At the DFT (LDA) level, Zr₃PbC in Cmcm, #63 (same cell size and shape as Zr₃GaC) shows a theoretical band gap of 0.00 eV.